Simulation summary

Crystal  Symmetry  Case  lab value  Functional  Remark  Result
VTiC  I-4m2  -  -  MS1  -  density of states within about 0.4 eV of the Fermi level 0.578 states/eV per atom
SrRh6GeAs3  P-6m2  neutral As-on-Rh antisite (12-fold site), 33-atom cell  -  revTPSS  -  density of states within about 0.4 eV of the Fermi level 0.474 states/eV per atom
GaAlN2  -  (010) film, about 8 Å thick, with In for the outermost Ga  -  HSE06 hybrid DFT  -  calculated band gap 2.39 eV
OsBaF6(11-20) surface  R-3  11.2 Å slab  -  r2SCAN meta-GGA  -  electron affinity 5.21 eV
La8Ge5Bi  I-4  Va_{Ge}⁰ (site 1 of 2), 28 atoms per supercell  -  r²SCAN+SOC  -  density of states within about 0.4 eV of the Fermi level 0.791 states/eV per atom
PtNiCu2  I-4m2  neutral Pt vacancy, 32-atom cell, from the pure elements  -  DFT (PBEsol)  -  formation energy 1.84 eV
SnZnS2  Cm  sheet, 2 layers  -  r²SCAN+D3(BJ)  -  cleavage energy 0.44 J/m2
BiInAg(001) surface  Immm  11.7 Å slab  -  DFT (PBEsol)  -  work function 4.30 eV
SnBr2 (tin(II) bromide)  P6_3/m  (10-10) face, 14.3 Å slab  -  HSE06 hybrid DFT  -  ionization potential 6.75 eV
Ag3Pt  Pm-3m  Ga_{Ag}, 1/24 substitution  -  r²SCAN+SOC  doubtful: it includes the strain energy of another functional's geometry  substitution energy -1.11 eV
Pd (palladium)  R-3m  (0001) face, 6.8 Å slab  bulk Pd (phase not stated): band gap 0 eV (a metal, no gap)  HSE06 hybrid DFT  -  calculated band gap 0.00 eV
AlPt6Mg5  Immm  Ni_{Pt} (13-fold site), 1/12 substitution  -  rev-vdW-DF2  -  density of states within about 0.4 eV of the Fermi level 0.248 states/eV per atom